Sr2Ag2ZrS5 [C2/m], neutral Ag vacancy, 30-atom cell, from the pure elements; HSE06 (remark: doubtful: it includes the strain energy of another functional's geometry); defect formation energy: 1.3 eV
V6AlGe [Pm-3], neutral Ge vacancy, 32-atom cell, from the pure elements; r2SCAN; defect formation energy: 4.8 eV
monoclinic As3 Ga1 In5 P3 [Pm, #6], neutral gallium-on-phosphorus antisite (site 2 of 3), 24-atom cell, from the pure elements; PBEsol (remark: doubtful); defect formation energy: 1.8 eV
rhombohedral B1 S3 Te4 Y8 [R-3m, #166], neutral tellurium vacancy defect (site 1 of 2), 32-atom cell, from the pure elements; optPBE-vdW (remark: doubtful: it includes the strain energy of another functional's geometry); defect formation energy: 3.7 eV
rhombohedral Zr-V-Co compound Zr₂VCo₃ [R-3m, #166], neutral zirconium vacancy defect, 24-atom cell, from the pure elements; PET-OMat-S (machine-learned potential); defect formation energy: 2.2 eV
orthorhombic lead tin selenide Pb₃SnSe₄ [Pmn2₁, #31], neutral lead-on-selenium antisite (site 3 of 3), 32-atom cell, from the pure elements; MACE-MPA-0 (machine-learned potential); defect formation energy: 2.3 eV
thiospinel Sc₂MnS₄, neutral manganese-on-scandium antisite, 28-atom cell, from the pure elements; MS0 (remark: not the ground state; doubtful: it includes the strain energy of another functional's geometry); defect formation energy: 3.9 eV
tetragonal zirconium titanium palladium oxide ZrTi₂PdO [I4/mcm, #140], neutral zirconium-on-palladium antisite, 30-atom cell, from the pure elements; LDA (remark: doubtful: it includes the strain energy of another functional's geometry); defect formation energy: 1.9 eV
triclinic H1 S2 Sb1 [P-1, #2], neutral sulfur vacancy defect (next to 1 H), 32-atom cell, from the pure elements; PET-OMat-S+D3(BJ) (machine-learned potential); defect formation energy: 1.5 eV
rhombohedral gallium aluminum phosphide Ga₅Al₂P₇ [R3m, #160], neutral lithium at an interstitial site, 42-atom cell, from the pure elements; PET-OMat-S (machine-learned potential); defect formation energy: -0.1 eV
Pd3AgSe6 [R3], neutral Ag-on-Pd antisite (site 1 of 3), 40-atom cell, from the pure elements; r2SCAN-L (remark: doubtful: it includes the strain energy of another functional's geometry); defect formation energy: 1.1 eV
orthorhombic Y-Au-Al compound Y₄Au₃Al [Pmm2, #25], neutral yttrium vacancy defect (next to 4 Al and 3 Au), 32-atom cell, from the pure elements; PBEsol; defect formation energy: 2.4 eV
cubic Ba-Ca-Au compound Ba₃CaAu [Pm-3m, #221], neutral barium self-interstitial, 35-atom cell, from the pure elements; PBEsol (remark: doubtful: a label or description may not fit the structure that was computed); defect formation energy: -0.1 eV
orthorhombic Y-Zn-Al compound Y₂ZnAl [Amm2, #38], neutral zinc vacancy defect, 24-atom cell, from the pure elements; BEEF-vdW (remark: doubtful: it includes the strain energy of another functional's geometry); defect formation energy: 1.7 eV
tetragonal calcium magnesium zinc oxide CaMg₆ZnO₈ [P4/mmm, #123], neutral lithium at an interstitial site, 32-atom cell, from the pure elements; PBEsol; defect formation energy: 3.3 eV
tetragonal Ru-Rh-Pd compound RuRh₆Pd [P4/mmm, #123], neutral rhodium vacancy defect (next to 2 Pd, 8 Rh and 2 Ru), 32-atom cell, from the pure elements; HSE06 (remark: doubtful: it includes the strain energy of another functional's geometry); defect formation energy: 2.1 eV
monoclinic Ge1 I2 Sr4 Te1 [P2/m, #10], neutral iodine-on-tellurium antisite, 32-atom cell, from the pure elements; r2SCAN+rVV10; defect formation energy: 0.9 eV
orthorhombic barium lanthanum gold telluride BaLaAuTe₃ [Cmcm, #63], neutral gold vacancy defect, 36-atom cell, from the pure elements; r2SCAN+D3(BJ); defect formation energy: 0.8 eV
orthorhombic As2 Ga4 N1 P1 [Amm2, #38], neutral arsenic-on-gallium antisite (next to 2 As and 2 P), 32-atom cell, from the pure elements; HSE06 (remark: doubtful: it includes the strain energy of another functional's geometry); defect formation energy: 1.5 eV
monoclinic Br4 O1 Rb1 V1 [C2, #5], neutral oxygen self-interstitial, 28-atom cell, from the pure elements; r2SCAN+D3(BJ)-ATM; defect formation energy: -0.2 eV
cubic Hf-Pt-Ni-Zn compound HfPtNiZn [F-43m, #216], neutral platinum-on-hafnium antisite, 32-atom cell, from the pure elements; HSE06 (remark: doubtful: it includes the strain energy of another functional's geometry); defect formation energy: 1.5 eV
PdNi7Ge2Si6 [Pm], neutral Ge interstitial, 32-atom cell, from the pure elements; vdW-DF2 (remark: doubtful: it includes the strain energy of another functional's geometry); defect formation energy: 6.2 eV
rhombohedral zirconium vanadium carbide ZrV₃C₄ [R-3m, #166], neutral carbon vacancy defect (next to 3 V and 3 Zr), 32-atom cell, from the pure elements; r2SCAN; defect formation energy: 0.5 eV
tetragonal hafnium titanium germanide HfTi₂Ge₂ [P4/mbm, #127], neutral hafnium vacancy defect, 30-atom cell, from the pure elements; mBEEF (remark: doubtful: it includes the strain energy of another functional's geometry); defect formation energy: 3.2 eV